DFT results

amorphous Si3N4 with 4.3 NH2 and 4.3 NH per nm², bis(2,4-dimethylpentadienyl)ruthenium adsorbed on a full inhibitor layer of acetylacetone (enol) (bound by Hacac + NH2* → C5H7O2* + NH3; 3.4 per nm²), less one molecule per cell,, 1.16 nm² cell, gas at 10 Pa
functional: transition-state theory on r2SCAN+rVV10
remark: not checked against measurements; one patch of a glass that a learned potential made; the slab has a lower form; with estimated vibrations
log10 of the equilibrium fractional coverage of the molecular (non-dissociated) precursor state at 250 °C, ignoring its reactions: -7.6

amorphous InGaZnO4 surface with an OH density of 6.9 nm⁻², MoO2Cl2 adsorbed on a full inhibitor layer of (dimethylamino)trimethylsilane (bound by SiMe3(NMe2) + H* → SiC3H9* + C2H7N; 3.4 per nm²), less one molecule per cell,, in-plane cell area 1.16 nm², pressure of the gas 10 Pa
functional: transition-state theory on rev-vdW-DF2//r2SCAN+rVV10
remark: not checked against measurements; one patch of a glass that a learned potential made; the slab has a lower form; with estimated vibrations
log10 of the equilibrium fractional coverage of the molecular (non-dissociated) precursor state at 400 °C, ignoring its reactions: -5.6

amorphous SiO2 at 4.1 OH per nm² with surface O-MoO2Br* formed via O-H* + MoO2Br2 → O-MoO2Br* + HBr, H2 adsorbed, in-plane cell area 1.45 nm², pressure of the gas 10 Pa
functional: transition-state theory on ωB97M-V//r2SCAN+rVV10
remark: not checked against measurements; one patch of a glass that a learned potential made; the slab has a lower form
log10 of the equilibrium fractional coverage of the molecular (non-dissociated) precursor state at 250 °C, ignoring its reactions: -7.4

amorphous Al2O3 surface with an OH density of 7.2 nm⁻², bis(tert-butylimido)bis(dimethylamido)molybdenum adsorbed on a full inhibitor layer of butylphosphonic acid (bound by BuPO3H2 + OH* → PC4H10O3* + H2O; 5.4 per nm²), in-plane cell area 1.11 nm², pressure of the gas 10 Pa
functional: transition-state theory on rev-vdW-DF2//r2SCAN+rVV10
remark: not checked against measurements; crowded by its periodic images; one patch of a glass that a learned potential made; the reference layer relaxed to a lower form; the slab has a lower form; with estimated vibrations
log10 of the equilibrium fractional coverage of the molecular (non-dissociated) precursor state at 250 °C, ignoring its reactions: -9.8

bare W(110) surface, dicarbonyl(methylcyclopentadienyl)(nitrosyl)molybdenum adsorbed on a full inhibitor layer of bis(dimethylamino)dimethylsilane (bound by SiMe2(NMe2)2 → SiC4H12N* + C2H6N*; 1.3 per nm²), in-plane cell area 1.48 nm², pressure of the gas 10 Pa
functional: transition-state theory on r2SCAN+rVV10
remark: not checked against measurements; with estimated vibrations
log10 of the equilibrium fractional coverage of the molecular (non-dissociated) precursor state at 250 °C, ignoring its reactions: -11.3

amorphous HfO2 surface with an OH density of 6.7 nm⁻², tetrakis(dimethylamido)hafnium adsorbed on a full inhibitor layer of methanethiol (bound by MeSH + OH* → CH3S* + H2O; 3.3 per nm²), in-plane cell area 1.19 nm², pressure of the gas 10 Pa
functional: transition-state theory on optB88-vdW//r2SCAN+rVV10
remark: not checked against measurements; one patch of a glass that a learned potential made; with estimated vibrations
log10 of the equilibrium fractional coverage of the molecular (non-dissociated) precursor state at 250 °C, ignoring its reactions: -10.1

TiN(100) (clean surface), bis(cyclopentadienyl)ruthenium adsorbed on a full inhibitor layer of 3-hexyne (bound by hexyne → C6H9* + ½ H2; 2.8 per nm²), in-plane cell area 1.78 nm², pressure of the gas 10 Pa
functional: transition-state theory on rev-vdW-DF2//r2SCAN+rVV10
remark: not checked against measurements; its electronic state is in doubt; with estimated vibrations
log10 of the equilibrium fractional coverage of the molecular (non-dissociated) precursor state at 250 °C, ignoring its reactions: -7.9

bare Ru(0001) surface, pentakis(dimethylamido)tantalum adsorbed on a full inhibitor layer of butanethiol (bound by BuSH → C4H9S* + ½ H2; 5.7 per nm²), in-plane cell area 1.57 nm², pressure of the gas 10 Pa
functional: transition-state theory on optB88-vdW//r2SCAN+rVV10
remark: not checked against measurements; with estimated vibrations
log10 of the equilibrium fractional coverage of the molecular (non-dissociated) precursor state at 250 °C, ignoring its reactions: -8.1

Cu native-oxide surrogate, Cu2O(100) with 5.6 bridging OH per square nanometer, bis(tert-butylimido)bis(dimethylamido)molybdenum adsorbed, in-plane cell area 1.43 nm², pressure of the gas 10 Pa
functional: transition-state theory on r2SCAN+rVV10
remark: not checked against measurements
log10 of the equilibrium fractional coverage of the molecular (non-dissociated) precursor state at 250 °C, ignoring its reactions: -4.7

bare Mo(110) surface, MoCl5 adsorbed on a full inhibitor layer of pivalic acid (bound by tBuCOOH → C5H9O* + O* + ½ H2; 2.6 per nm²), in-plane cell area 1.54 nm², pressure of the gas 10 Pa
functional: transition-state theory on r2SCAN+rVV10
remark: not checked against measurements; it binds more strongly between the inhibitors; the adsorbed precursor is ionized, so this holds only at about one per cell; with estimated vibrations
log10 of the equilibrium fractional coverage of the molecular (non-dissociated) precursor state at 400 °C, ignoring its reactions: -5.3

bare Cu(111), bis(cyclopentadienyl)cobalt adsorbed on a full inhibitor layer of aniline (bound by aniline → C6H6N* + ½ H2; 5.4 per nm²), 1.48 nm² cell, gas at 10 Pa
functional: transition-state theory on optB88-vdW//r2SCAN+rVV10
remark: not checked against measurements; with estimated vibrations
log10 of the equilibrium fractional coverage of the molecular (non-dissociated) precursor state at 250 °C, ignoring its reactions: -5.9